Computed values

thermal ALD process for NbSi2 with NbI5 as the first precursor and Si3H8 as the second reactant on Si-terminated NbSi2(10-12), doses: 10 Pa for 2 s then 100 Pa for 10 s, with 5 s purges
functional: a mean-field microkinetic model on r²SCAN+rVV10//rev-vdW-DF2 (worse than guessing on published processes)
remark: this model missed its lab check; saturation is unsure, as dense layers rebuild the surface; self-limited growth; the outcome rests on a by-product's vapour pressure, which is very unsure
net Nb GPC at 100 °C: 0.39 atoms/nm²
net Si GPC at 100 °C: 0.79 atoms/nm²